Relaxed structures from a DFT study of these cases:
- an As vacancy with added F near the interface of pseudomorphic In0.5Ga0.5As on InP(001)
- an As vacancy near the interface of pseudomorphic In0.5Ga0.5As on InP(001)

They can include metastable forms and reference structures, such as a clean host or a free molecule. Learned potentials proposed many of the starting structures, and made any amorphous part.

A periodic cell (As56FGa24In72P40, charge +1), relaxed in r2SCAN:
193
Lattice="11.8138 0 0 0 11.8138 0 0 0 35.5036" pbc="T T T"
As 4.379 1.578 0.745
As 10.284 1.575 0.749
As 1.538 4.343 0.748
As 4.378 7.483 0.75
As 10.293 7.484 0.739
As 7.446 10.248 0.748
As 7.443 4.338 0.75
As 1.538 10.248 0.751
In 0.007 0.01 2.179
In 5.915 0.011 2.173
Ga 2.962 2.963 2.211
Ga 8.865 2.956 2.218
In 0.007 5.918 2.175
In 5.91 5.911 2.178
Ga 2.962 8.868 2.218
Ga 8.88 8.869 2.204
As 7.535 7.367 3.643
As 1.611 1.472 3.66
As 7.513 1.463 3.671
As 4.308 4.454 3.667
As 10.217 4.459 3.658
As 1.609 7.373 3.666
As 4.314 10.37 3.662
As 10.22 10.365 3.666
Ga 2.965 0.021 5.13
Ga 8.868 0.005 5.141
In 0.016 2.979 5.096
In 5.912 2.962 5.111
Ga 2.956 5.913 5.136
Ga 8.864 5.909 5.132
In 0.015 8.876 5.104
In 5.952 8.881 5.067
As 4.381 7.392 6.536
As 4.323 1.493 6.6
As 10.225 1.516 6.575
As 1.582 4.448 6.608
As 7.499 4.439 6.598
As 10.235 7.391 6.582
As 7.509 10.335 6.604
As 1.603 10.357 6.585
In 11.812 0.048 8.026
Ga 2.947 2.965 8.048
Ga 8.867 8.832 8.04
Ga 3.052 8.888 7.957
In 5.92 0.013 8.058
Ga 8.867 2.976 8.054
In 5.904 5.911 8.064
In 11.799 5.931 8.079
As 1.722 7.4 9.402
As 1.592 1.496 9.534
As 7.511 1.495 9.522
As 4.295 4.436 9.53
As 7.497 7.386 9.547
As 4.322 10.353 9.523
As 10.185 10.374 9.499
As 10.207 4.444 9.559
In 0.392 9.239 10.62
Ga 2.983 0.043 10.995
Ga 8.858 0.04 11.006
In 5.859 2.915 10.976
In 11.808 2.962 11.011
Ga 8.689 5.773 11.002
Ga 2.959 5.934 10.995
In 5.897 8.869 11
F 11.21 7.554 11.55
As 4.302 1.479 12.486
As 10.222 1.477 12.479
As 7.394 4.35 12.514
As 1.56 4.478 12.465
As 4.324 7.372 12.47
As 1.642 10.419 12.52
As 7.469 10.389 12.451
As 9.89 7.055 12.786
Ga 8.826 2.91 13.939
Ga 2.924 2.971 13.909
Ga 2.954 8.83 13.912
In 5.872 0 13.983
In 11.789 0.021 13.988
In 5.864 5.886 13.992
Ga 8.794 8.971 13.959
In 0 5.771 14.138
As 1.601 1.502 15.412
As 7.478 1.481 15.431
As 4.274 4.384 15.426
As 1.583 7.413 15.418
As 7.516 7.38 15.393
As 4.291 10.277 15.409
As 10.215 10.317 15.435
As 10.166 4.291 15.5
Ga 2.946 11.795 16.844
In 5.884 2.94 16.932
Ga 2.934 5.895 16.859
Ga 8.849 5.878 16.876
In 5.898 8.835 16.917
In 11.8 8.845 16.941
Ga 8.839 11.805 16.868
In 0.004 2.883 16.982
As 4.348 1.356 18.337
As 1.529 4.517 18.345
As 7.424 4.515 18.347
As 4.354 7.265 18.334
As 10.259 7.264 18.343
As 1.532 10.43 18.336
As 7.436 10.41 18.334
As 10.249 1.335 18.374
In 2.944 2.938 19.905
In 8.845 2.943 19.91
In 8.848 8.842 19.907
In 2.946 8.851 19.898
In 5.895 11.795 19.947
In 5.889 5.894 19.96
In 11.804 5.892 19.959
In 11.807 11.783 19.973
P 1.46 1.487 21.399
P 7.363 1.482 21.394
P 4.424 4.391 21.399
P 10.332 4.394 21.399
P 1.464 7.396 21.392
P 7.364 7.392 21.398
P 4.427 10.3 21.395
P 10.331 10.288 21.406
In 5.899 2.939 22.902
In 11.805 2.942 22.903
In 2.945 5.896 22.861
In 8.85 5.896 22.863
In 11.809 8.842 22.907
In 5.898 8.85 22.903
In 2.947 11.802 22.861
In 8.851 11.802 22.86
P 4.417 1.457 24.349
P 10.322 1.457 24.347
P 1.474 4.428 24.347
P 7.381 4.426 24.347
P 4.416 7.365 24.348
P 1.476 10.334 24.348
P 7.381 10.335 24.348
P 10.324 7.362 24.35
In 2.948 2.946 25.827
In 8.855 2.945 25.827
In 5.902 5.898 25.827
In 11.809 5.897 25.83
In 2.949 8.852 25.828
In 8.856 8.853 25.827
In 5.902 11.806 25.829
In 11.809 11.805 25.827
P 1.47 1.47 27.295
P 7.377 1.47 27.297
P 4.427 4.423 27.296
P 10.333 4.422 27.297
P 1.471 7.376 27.297
P 7.378 7.376 27.295
P 4.427 10.33 27.297
P 10.334 10.33 27.296
In 5.905 2.95 28.773
In 11.812 2.949 28.773
In 2.952 5.903 28.774
In 8.858 5.903 28.773
In 5.906 8.856 28.772
In 11.812 8.857 28.773
In 2.952 11.81 28.773
In 8.859 11.809 28.774
P 4.422 1.482 30.245
P 10.33 1.482 30.244
P 1.481 4.419 30.245
P 7.388 4.419 30.245
P 4.424 7.389 30.243
P 10.33 7.388 30.245
P 1.481 10.327 30.244
P 7.388 10.325 30.245
In 0.002 0.001 31.697
In 5.908 -0.001 31.698
In 2.954 2.953 31.741
In 8.862 2.954 31.739
In 0.001 5.907 31.698
In 5.908 5.907 31.698
In 2.957 8.861 31.737
In 8.862 8.86 31.741
P 1.472 1.454 33.197
P 7.38 1.454 33.194
P 4.438 4.456 33.195
P 10.344 4.455 33.196
P 1.475 7.361 33.192
P 7.379 7.36 33.197
P 4.438 10.361 33.196
P 10.346 10.363 33.194
In 0.004 2.958 34.644
In 5.912 2.958 34.639
In 0.011 8.867 34.637
In 5.912 8.864 34.644
In 2.958 0.003 34.697
In 8.865 0.004 34.694
In 2.958 5.912 34.695
In 8.863 5.909 34.698

A periodic cell (As56FGa24In72P40, charge +1), relaxed in r2SCAN:
193
Lattice="11.8138 0 0 0 11.8138 0 0 0 35.5036" pbc="T T T"
As 7.432 10.257 0.75
As 4.366 1.585 0.752
As 10.274 1.585 0.756
As 1.525 4.349 0.752
As 7.431 4.351 0.755
As 4.365 7.491 0.756
As 10.27 7.495 0.751
As 1.524 10.256 0.756
In 5.901 0.015 2.178
In 11.807 0.015 2.187
Ga 2.946 2.969 2.219
Ga 8.853 2.972 2.223
In 5.9 5.924 2.186
In 11.805 5.925 2.176
Ga 2.944 8.875 2.224
Ga 8.85 8.88 2.22
As 1.597 1.476 3.668
As 7.499 1.475 3.666
As 4.293 4.466 3.667
As 10.202 4.475 3.666
As 1.586 7.382 3.667
As 7.499 7.388 3.668
As 4.3 10.372 3.664
As 10.198 10.376 3.669
Ga 2.954 0.018 5.133
Ga 8.85 0.023 5.141
In 5.896 2.969 5.103
In 11.81 2.983 5.099
Ga 2.936 5.923 5.134
Ga 8.855 5.938 5.138
In 5.898 8.882 5.114
In 11.792 8.875 5.109
As 4.315 1.496 6.597
As 10.217 1.517 6.581
As 1.579 4.447 6.599
As 7.485 4.455 6.578
As 4.297 7.404 6.585
As 10.208 7.412 6.61
As 1.58 10.352 6.575
As 7.49 10.353 6.599
In 0.011 0.045 8.024
Ga 2.947 2.969 8.043
Ga 8.863 3.005 8.028
In 5.874 5.911 8.039
Ga 2.92 8.867 8.032
In 5.909 0.021 8.062
In 11.805 5.93 8.063
Ga 8.841 8.887 8.076
As 1.582 1.514 9.52
As 7.499 1.542 9.501
As 4.294 4.438 9.525
As 10.202 4.463 9.533
As 1.581 7.409 9.537
As 7.435 7.397 9.522
As 4.261 10.371 9.496
As 10.25 10.394 9.5
Ga 8.929 0.152 10.939
In 0.002 2.998 10.984
In 5.925 3.006 10.986
Ga 2.937 5.914 10.978
Ga 8.848 5.952 10.994
In 5.758 8.857 10.984
In 11.783 8.873 11.005
Ga 2.898 11.811 10.966
F 8.614 9.088 11.267
As 7.681 10.238 12.349
As 4.299 1.485 12.403
As 10.268 1.514 12.484
As 1.6 4.442 12.469
As 7.501 4.468 12.473
As 4.282 7.346 12.499
As 10.262 7.345 12.525
As 1.574 10.349 12.47
Ga 2.949 2.962 13.928
Ga 8.877 2.986 13.89
Ga 2.905 8.834 13.905
In 0.006 -0.001 13.974
In 0.022 5.868 14.008
In 5.915 5.91 13.979
Ga 8.936 8.813 14.078
In 5.657 0.169 14.162
As 1.613 1.497 15.413
As 7.561 1.458 15.368
As 4.324 4.386 15.41
As 10.218 4.372 15.435
As 1.608 7.388 15.438
As 4.274 10.226 15.446
As 7.509 7.379 15.464
As 10.271 10.311 15.476
In 0.012 2.932 16.937
In 5.912 2.92 16.91
Ga 2.971 5.885 16.862
Ga 8.874 5.871 16.878
Ga 2.939 11.809 16.876
Ga 8.883 11.78 16.888
In 0.03 8.825 16.968
In 5.926 8.83 16.97
As 4.375 1.357 18.34
As 1.551 4.516 18.342
As 7.46 4.483 18.337
As 10.281 1.364 18.352
As 4.369 7.257 18.357
As 10.274 7.259 18.357
As 1.559 10.417 18.364
As 7.455 10.427 18.36
In 2.96 2.941 19.908
In 8.872 2.931 19.925
In 2.971 8.84 19.928
In 8.868 8.841 19.919
In 0.011 5.888 19.965
In 5.916 5.871 19.954
In 0.005 11.796 19.967
In 5.912 11.803 19.971
P 1.477 1.487 21.4
P 7.382 1.486 21.412
P 4.442 4.389 21.405
P 10.351 4.393 21.407
P 1.475 7.392 21.408
P 7.38 7.382 21.398
P 4.447 10.302 21.412
P 10.348 10.298 21.407
In 0.008 2.94 22.911
In 5.911 2.941 22.916
In 2.96 5.893 22.871
In 8.867 5.894 22.871
In 0.005 8.847 22.914
In 5.917 8.841 22.91
In 2.958 11.803 22.872
In 8.867 11.799 22.874
P 4.426 1.459 24.357
P 10.335 1.46 24.355
P 1.486 4.428 24.355
P 7.392 4.43 24.357
P 4.427 7.365 24.356
P 10.333 7.366 24.357
P 1.485 10.337 24.356
P 7.393 10.331 24.355
In 2.956 2.946 25.838
In 8.864 2.946 25.837
In 0.004 5.899 25.837
In 5.91 5.9 25.839
In 2.957 8.853 25.836
In 8.864 8.852 25.839
In 0.003 11.807 25.838
In 5.91 11.804 25.836
P 1.475 1.473 27.305
P 7.382 1.472 27.302
P 4.432 4.427 27.305
P 10.339 4.427 27.304
P 1.475 7.38 27.303
P 7.382 7.38 27.305
P 4.432 10.333 27.304
P 10.339 10.334 27.305
In 0 2.952 28.782
In 5.908 2.951 28.781
In 2.953 5.905 28.783
In 8.861 5.905 28.783
In 0.001 8.858 28.782
In 5.907 8.859 28.783
In 2.954 11.812 28.783
In 8.86 11.812 28.783
P 4.422 1.487 30.252
P 10.328 1.487 30.252
P 1.48 4.424 30.253
P 7.387 4.423 30.251
P 4.421 7.394 30.252
P 10.329 7.394 30.252
P 1.48 10.331 30.251
P 7.386 10.331 30.252
In 5.905 0.004 31.708
In 11.812 0.004 31.705
In 2.951 2.958 31.748
In 8.858 2.958 31.748
In 5.905 5.91 31.705
In 11.812 5.911 31.708
In 2.951 8.864 31.748
In 8.858 8.865 31.749
P 1.465 1.46 33.202
P 7.373 1.461 33.202
P 4.431 4.462 33.201
P 10.338 4.462 33.203
P 1.466 7.368 33.203
P 7.371 7.367 33.201
P 4.43 10.368 33.202
P 10.339 10.37 33.201
In 5.903 2.964 34.65
In 11.809 2.962 34.65
In 5.901 8.869 34.649
In 11.809 8.871 34.649
In 2.948 0.009 34.704
In 8.858 0.012 34.703
In 2.95 5.917 34.704
In 8.854 5.917 34.703

A periodic cell (As56FGa24In72P40, charge +1), relaxed in r2SCAN:
193
Lattice="11.8138 0 0 0 11.8138 0 0 0 35.5036" pbc="T T T"
As 4.345 1.587 0.748
As 7.411 4.351 0.745
As 10.253 7.499 0.746
As 1.494 10.257 0.742
As 10.254 1.588 0.754
As 1.51 4.348 0.758
As 4.345 7.49 0.756
As 7.411 10.256 0.757
In 5.871 0.015 2.177
In 11.787 0.018 2.18
Ga 2.932 2.966 2.224
Ga 8.832 2.977 2.212
In 5.878 5.914 2.18
In 11.792 5.937 2.17
Ga 2.904 8.871 2.204
Ga 8.831 8.872 2.219
As 10.181 4.489 3.649
As 4.239 10.377 3.642
As 1.577 1.47 3.673
As 7.471 1.486 3.653
As 4.275 4.465 3.678
As 1.573 7.38 3.678
As 7.481 7.372 3.666
As 10.186 10.37 3.665
In 5.816 8.848 5.048
Ga 8.823 0.025 5.104
In 5.88 2.971 5.115
In 11.804 3.016 5.072
Ga 8.837 5.925 5.147
In 11.782 8.878 5.113
Ga 2.916 0.005 5.153
Ga 2.922 5.919 5.154
As 10.185 1.551 6.527
As 7.367 10.377 6.495
As 4.28 1.498 6.596
As 7.471 4.446 6.602
As 1.552 4.457 6.618
As 4.29 7.395 6.611
As 10.193 7.418 6.612
As 1.557 10.329 6.627
Ga 8.668 8.87 7.915
In 0.017 0.144 7.973
Ga 8.848 2.978 8.045
In 5.856 0.017 8.063
Ga 2.932 2.97 8.06
In 5.893 5.923 8.079
In 11.776 5.935 8.102
Ga 2.951 8.871 8.091
As 9.892 10.627 9.226
As 7.526 1.447 9.514
As 4.366 4.366 9.538
As 10.215 4.411 9.545
As 7.497 7.406 9.542
As 1.595 1.494 9.558
As 1.712 7.266 9.551
As 4.318 10.325 9.555
F 11.104 9.309 9.777
Ga 2.977 0 10.996
In 5.947 2.913 11.033
In 0.005 2.961 11.036
Ga 3.046 5.81 11.031
Ga 8.871 5.897 10.986
In 5.903 8.849 11.039
Ga 8.811 0.032 11.12
In 0.412 8.469 11.428
As 4.332 1.447 12.491
As 10.245 1.468 12.512
As 1.603 4.428 12.506
As 7.512 4.443 12.482
As 4.337 7.349 12.506
As 10.208 7.313 12.547
As 7.487 10.321 12.525
As 1.665 10.396 12.568
Ga 2.966 2.935 13.941
Ga 8.863 2.954 13.946
In 5.924 5.888 14.006
Ga 3.016 8.854 13.992
Ga 8.874 8.858 13.977
In 5.907 11.807 14.019
In 11.804 11.81 14.038
In 0.005 5.846 14.056
As 1.619 1.496 15.438
As 7.514 1.506 15.431
As 4.315 4.382 15.428
As 1.614 7.405 15.433
As 7.522 7.396 15.439
As 10.213 4.357 15.467
As 4.344 10.293 15.474
As 10.221 10.292 15.456
In 5.913 2.945 16.946
Ga 2.966 5.892 16.865
Ga 8.87 5.894 16.88
Ga 2.962 11.801 16.88
Ga 8.862 11.812 16.874
In 0.02 2.926 16.965
In 0.017 8.842 16.956
In 5.937 8.837 16.969
As 4.371 1.368 18.356
As 10.274 1.36 18.363
As 1.553 4.526 18.354
As 7.453 4.523 18.357
As 4.369 7.267 18.355
As 10.278 7.272 18.358
As 1.55 10.43 18.36
As 7.464 10.435 18.364
In 2.959 2.946 19.918
In 8.863 2.946 19.918
In 2.96 8.849 19.917
In 8.871 8.853 19.922
In 0.006 5.897 19.968
In 5.909 5.896 19.97
In 0.003 11.8 19.973
In 5.91 11.806 19.969
P 1.47 1.496 21.408
P 7.377 1.495 21.41
P 4.437 4.4 21.413
P 10.345 4.401 21.409
P 1.472 7.401 21.41
P 7.377 7.403 21.408
P 4.437 10.307 21.41
P 10.346 10.306 21.417
In 5.906 2.947 22.914
In 11.813 2.948 22.913
In 2.952 5.901 22.872
In 8.859 5.902 22.87
In 0.002 8.852 22.917
In 5.906 8.855 22.913
In 2.952 11.809 22.87
In 8.858 11.809 22.873
P 4.418 1.466 24.358
P 10.326 1.467 24.359
P 1.477 4.436 24.359
P 7.385 4.437 24.358
P 4.419 7.374 24.359
P 10.326 7.373 24.359
P 1.479 10.344 24.359
P 7.384 10.344 24.359
In 2.947 2.952 25.836
In 8.854 2.953 25.835
In 5.901 5.905 25.836
In 11.807 5.905 25.837
In 2.947 8.859 25.836
In 8.854 8.859 25.836
In 5.899 11.812 25.836
In 11.807 11.812 25.836
P 1.465 1.479 27.305
P 7.371 1.48 27.305
P 4.421 4.432 27.305
P 10.327 4.433 27.305
P 1.464 7.386 27.305
P 7.371 7.386 27.305
P 4.42 10.34 27.305
P 10.328 10.339 27.305
In 2.941 0.002 28.781
In 8.848 0.003 28.779
In 5.895 2.956 28.78
In 11.802 2.956 28.778
In 2.941 5.909 28.78
In 8.848 5.909 28.781
In 5.894 8.862 28.778
In 11.802 8.863 28.78
P 7.371 10.336 30.249
P 4.408 1.49 30.253
P 10.314 1.492 30.25
P 1.466 4.428 30.251
P 7.373 4.428 30.253
P 4.408 7.398 30.252
P 10.315 7.398 30.253
P 1.466 10.335 30.253
In 5.889 0.005 31.703
In 11.795 0.009 31.701
In 2.935 2.96 31.743
In 8.844 2.96 31.746
In 5.889 5.914 31.702
In 11.797 5.912 31.702
In 2.936 8.866 31.745
In 8.839 8.867 31.742
P 1.448 1.464 33.201
P 7.357 1.461 33.201
P 4.414 4.464 33.199
P 10.323 4.464 33.202
P 1.449 7.368 33.202
P 7.354 7.371 33.201
P 4.415 10.37 33.203
P 10.315 10.376 33.195
In 5.883 2.962 34.641
In 11.793 2.965 34.648
In 5.882 8.869 34.649
In 11.784 8.874 34.633
In 2.929 0.01 34.698
In 8.836 0.011 34.703
In 2.932 5.914 34.7
In 8.838 5.919 34.697

A periodic cell (As56FGa24In72P40, charge +1), relaxed in r2SCAN:
193
Lattice="11.8138 0 0 0 11.8138 0 0 0 35.5036" pbc="T T T"
As 10.309 1.556 0.745
As 1.561 4.32 0.748
As 4.412 7.464 0.742
As 7.467 10.222 0.745
As 4.396 1.559 0.758
As 7.466 4.32 0.754
As 10.309 7.465 0.757
As 1.561 10.232 0.756
Ga 2.974 2.942 2.224
Ga 8.887 2.93 2.212
In 0.035 5.893 2.177
In 5.932 5.889 2.18
Ga 3.002 8.85 2.204
Ga 8.889 8.849 2.219
In 0.028 11.807 2.18
In 5.928 11.784 2.169
As 7.539 1.418 3.649
As 1.666 7.345 3.643
As 1.631 1.442 3.677
As 4.329 4.437 3.672
As 10.248 4.422 3.653
As 7.534 7.351 3.664
As 4.333 10.341 3.678
As 10.238 10.35 3.666
In 0.089 8.873 5.048
In 0.027 2.936 5.115
In 5.915 2.891 5.071
Ga 8.896 5.883 5.104
In 5.938 8.843 5.113
Ga 8.882 11.797 5.147
Ga 2.99 5.902 5.153
Ga 2.984 11.803 5.154
As 7.535 4.356 6.525
As 10.351 7.345 6.495
As 4.353 1.452 6.618
As 10.249 1.462 6.603
As 1.625 4.41 6.596
As 4.349 7.392 6.627
As 1.616 10.326 6.611
As 7.527 10.304 6.612
Ga 9.052 8.852 7.916
Ga 8.872 2.93 8.044
In 5.89 5.762 7.971
Ga 2.974 2.938 8.06
In 0.05 5.891 8.062
Ga 2.955 8.851 8.091
In 0.013 11.799 8.08
In 5.943 11.787 8.102
As 7.828 7.094 9.225
As 1.54 1.543 9.538
As 7.504 1.497 9.544
As 10.193 4.462 9.514
As 10.222 10.316 9.543
As 4.311 4.414 9.558
As 1.588 7.397 9.555
As 4.194 10.455 9.551
F 6.614 8.41 9.777
Ga 8.849 0.012 10.986
Ga 2.86 0.098 11.032
In 5.901 2.947 11.036
In 11.772 2.995 11.033
Ga 2.929 5.908 10.996
In 0.003 8.873 11.039
Ga 8.908 5.877 11.12
In 5.494 9.253 11.427
As 4.303 1.481 12.506
As 10.208 1.465 12.482
As 7.474 4.44 12.513
As 1.574 4.461 12.491
As 10.233 7.401 12.525
As 1.57 10.373 12.506
As 7.512 10.408 12.546
As 4.241 7.325 12.569
Ga 2.94 2.973 13.941
Ga 8.857 2.954 13.946
In 11.796 0.02 14.006
In -0.001 5.915 14.019
In 5.915 5.912 14.038
Ga 2.89 8.868 13.992
Ga 8.846 8.864 13.977
In 5.901 0.061 14.056
As 1.591 1.526 15.428
As 4.287 4.411 15.439
As 10.206 4.402 15.431
As 4.292 10.317 15.433
As 10.198 10.326 15.439
As 7.507 1.551 15.467
As 1.563 7.429 15.474
As 7.499 7.43 15.457
Ga 2.94 0.016 16.865
Ga 8.85 0.014 16.88
In 11.807 2.963 16.946
Ga 2.944 5.92 16.88
Ga 8.858 5.91 16.874
In 5.886 2.982 16.965
In 5.889 8.879 16.956
In 11.783 8.885 16.969
As 4.353 1.382 18.355
As 10.267 1.385 18.357
As 1.536 4.539 18.356
As 7.446 4.547 18.363
As 4.357 7.292 18.36
As 10.256 7.287 18.364
As 7.442 10.45 18.358
As 1.537 10.454 18.355
In 2.947 2.962 19.918
In 8.857 2.962 19.919
In 2.946 8.872 19.918
In 8.849 8.869 19.922
In 5.9 0.011 19.969
In 11.81 0.012 19.97
In 5.903 5.921 19.973
In 11.81 5.915 19.969
P 1.469 1.507 21.413
P 7.375 1.506 21.41
P 4.436 4.412 21.409
P 10.343 4.412 21.411
P 1.469 7.414 21.41
P 7.374 7.415 21.417
P 4.435 10.32 21.41
P 10.343 10.319 21.408
In 2.954 0.006 22.872
In 8.861 0.005 22.87
In 0 2.96 22.915
In 5.907 2.959 22.913
In 2.954 5.912 22.87
In 8.861 5.912 22.873
In 0 8.866 22.913
In 5.904 8.869 22.917
P 4.429 1.471 24.359
P 10.335 1.47 24.358
P 1.488 4.441 24.359
P 7.394 4.44 24.359
P 4.427 7.377 24.359
P 10.336 7.378 24.359
P 1.487 10.347 24.359
P 7.394 10.348 24.359
In 0.006 0.002 25.836
In 5.913 0.002 25.837
In 2.959 2.956 25.836
In 8.866 2.955 25.835
In 0.007 5.909 25.837
In 5.913 5.909 25.836
In 2.959 8.862 25.836
In 8.866 8.862 25.836
P 1.485 1.475 27.305
P 7.393 1.474 27.306
P 4.441 4.429 27.306
P 10.349 4.428 27.305
P 1.486 7.381 27.306
P 7.392 7.382 27.306
P 4.442 10.335 27.305
P 10.348 10.335 27.305
In 0.011 2.951 28.78
In 5.918 2.951 28.778
In 2.965 5.905 28.781
In 8.872 5.904 28.779
In 0.012 8.859 28.778
In 5.918 8.858 28.78
In 2.965 11.812 28.78
In 8.872 11.812 28.781
P 10.349 7.385 30.249
P 4.44 1.479 30.251
P 10.346 1.479 30.253
P 1.498 4.417 30.253
P 7.406 4.415 30.25
P 4.44 7.386 30.254
P 1.498 10.323 30.252
P 7.405 10.323 30.253
In 2.971 2.947 31.743
In 8.876 2.947 31.746
In 0.017 5.902 31.703
In 5.925 5.898 31.701
In 2.97 8.855 31.745
In 8.881 8.854 31.742
In 0.017 11.807 31.702
In 5.923 11.808 31.703
P 1.492 1.443 33.199
P 7.397 1.443 33.202
P 4.458 4.443 33.201
P 10.363 4.446 33.201
P 7.405 7.345 33.195
P 1.491 7.351 33.203
P 10.365 10.35 33.201
P 4.457 10.353 33.202
In 0.023 2.945 34.641
In 5.926 2.942 34.648
In 5.936 8.847 34.633
In 0.024 8.852 34.649
In 2.977 5.897 34.698
In 8.884 5.897 34.703
In 2.974 11.807 34.7
In 8.882 11.802 34.697

A periodic cell (As56FGa24In72P40, charge -1), relaxed in r2SCAN:
193
Lattice="11.8138 0 0 0 11.8138 0 0 0 35.5036" pbc="T T T"
As 4.372 1.565 0.754
As 10.278 1.566 0.758
As 1.53 4.335 0.754
As 7.438 4.334 0.758
As 4.372 7.473 0.758
As 10.28 7.473 0.754
As 1.53 10.24 0.758
As 7.437 10.241 0.754
Ga 2.951 2.95 2.231
Ga 8.858 2.95 2.238
In -0.001 5.905 2.2
In 5.907 5.906 2.204
Ga 2.951 8.857 2.239
Ga 8.858 8.857 2.232
In 5.904 11.809 2.2
In 11.809 11.808 2.204
As 1.601 1.458 3.673
As 7.506 1.453 3.677
As 4.302 4.442 3.673
As 10.21 4.448 3.676
As 1.598 7.364 3.68
As 7.51 7.368 3.678
As 4.305 10.35 3.679
As 10.207 10.346 3.678
In 5.903 2.948 5.133
In 0 2.953 5.132
In 5.912 8.862 5.144
In 11.804 8.852 5.144
Ga 2.954 5.903 5.16
Ga 8.863 5.911 5.165
Ga 2.949 11.811 5.159
Ga 8.853 11.803 5.165
As 4.314 1.473 6.606
As 10.225 1.471 6.594
As 1.588 4.428 6.606
As 7.491 4.43 6.595
As 4.322 7.376 6.604
As 10.216 7.385 6.627
As 1.582 10.337 6.602
As 7.5 10.329 6.627
Ga 8.858 2.95 8.049
Ga 2.952 2.95 8.073
In 0.004 5.903 8.097
In 5.922 5.914 8.095
Ga 2.951 8.857 8.059
Ga 8.859 8.858 8.126
In 5.899 11.811 8.097
In 11.796 11.802 8.091
As 1.59 1.478 9.53
As 7.499 1.501 9.525
As 4.313 4.423 9.53
As 10.217 4.399 9.525
As 1.599 7.399 9.536
As 4.302 10.315 9.535
As 7.495 7.372 9.575
As 10.224 10.345 9.572
In 11.808 2.941 11.017
In 5.907 2.958 11.017
Ga 2.968 5.921 10.99
Ga 8.917 5.9 11.028
Ga 2.933 11.792 10.99
Ga 8.8 11.812 11.027
In 11.764 8.797 11.052
In 5.948 8.916 11.053
F 8.867 8.864 11.468
As 4.276 1.484 12.451
As 10.216 1.459 12.476
As 1.626 4.415 12.451
As 7.499 4.439 12.476
As 4.332 7.377 12.464
As 1.569 10.335 12.463
As 10.396 7.161 12.569
As 7.319 10.55 12.568
Ga 8.859 8.857 13.559
Ga 2.951 2.949 13.898
Ga 8.857 2.949 13.91
Ga 2.95 8.856 13.893
In 5.91 5.908 13.976
In 11.806 11.805 13.976
In 5.783 0.126 14.073
In 0.117 5.771 14.074
As 7.557 7.459 15.301
As 10.159 10.254 15.301
As 1.599 1.505 15.404
As 7.504 1.547 15.447
As 4.303 4.393 15.403
As 10.211 4.35 15.447
As 1.636 7.412 15.433
As 4.265 10.299 15.434
Ga 2.979 5.908 16.849
Ga 8.85 5.936 16.779
In 5.938 8.839 16.843
In 11.777 8.873 16.843
Ga 2.922 11.805 16.849
Ga 8.865 11.776 16.778
In 11.812 2.913 16.937
In 5.903 2.985 16.936
As 10.254 1.332 18.325
As 4.356 1.374 18.324
As 1.545 4.525 18.324
As 7.461 4.566 18.325
As 4.396 7.291 18.321
As 10.268 7.286 18.3
As 1.505 10.421 18.32
As 7.447 10.426 18.3
In 2.951 2.949 19.881
In 8.858 2.949 19.854
In 5.914 5.915 19.939
In 11.807 5.908 19.909
In 2.951 8.856 19.854
In 8.857 8.856 19.858
In 5.909 11.804 19.909
In 11.801 11.797 19.939
P 1.464 1.493 21.384
P 7.374 1.497 21.37
P 4.437 4.406 21.384
P 10.341 4.402 21.37
P 1.469 7.403 21.371
P 7.384 7.413 21.391
P 4.433 10.309 21.371
P 10.331 10.3 21.391
In 2.949 5.905 22.832
In 8.863 5.9 22.833
In 2.953 11.807 22.832
In 8.852 11.812 22.833
In 5.907 2.947 22.873
In 11.809 2.952 22.873
In 0 8.851 22.876
In 5.902 8.862 22.876
P 4.422 1.464 24.334
P 10.327 1.466 24.333
P 1.479 4.435 24.334
P 7.389 4.433 24.333
P 4.421 7.373 24.334
P 10.332 7.368 24.337
P 1.481 10.34 24.334
P 7.384 10.345 24.337
In 2.951 2.95 25.807
In 8.858 2.95 25.811
In -0.001 5.901 25.814
In 5.904 5.903 25.807
In 2.951 8.857 25.81
In 8.858 8.856 25.806
In 5.903 11.812 25.814
In 11.811 11.81 25.807
P 1.473 1.473 27.286
P 7.379 1.474 27.29
P 4.429 4.426 27.286
P 10.336 4.425 27.29
P 1.474 7.38 27.29
P 7.38 7.38 27.286
P 4.428 10.333 27.29
P 10.336 10.333 27.286
In 11.812 2.949 28.766
In 5.904 2.951 28.766
In 2.952 5.902 28.766
In 8.858 5.904 28.766
In 5.905 8.856 28.765
In 11.811 8.857 28.765
In 2.95 11.811 28.766
In 8.858 11.809 28.766
P 4.421 1.481 30.242
P 10.329 1.48 30.241
P 1.48 4.418 30.242
P 7.387 4.419 30.241
P 4.423 7.388 30.241
P 10.329 7.388 30.242
P 1.479 10.326 30.241
P 7.387 10.325 30.242
In 2.951 2.95 31.744
In 8.858 2.95 31.741
In 5.905 5.903 31.702
In 11.812 5.903 31.701
In 2.951 8.857 31.741
In 8.858 8.857 31.743
In 5.904 11.81 31.701
In 11.811 11.81 31.701
P 1.468 1.449 33.197
P 7.375 1.45 33.196
P 10.341 4.449 33.196
P 4.434 4.45 33.197
P 1.469 7.357 33.196
P 7.375 7.356 33.198
P 4.433 10.357 33.196
P 10.341 10.357 33.198
In 11.811 2.949 34.656
In 5.906 2.951 34.656
In 2.952 5.904 34.709
In 8.858 5.902 34.709
In -0.001 8.857 34.656
In 5.904 8.856 34.656
In 2.95 11.809 34.709
In 8.858 11.811 34.709
